## Nb1 P2 Ta1 (P3m1)
PBE results
cell volume per atom: 19.7 Å^3/atom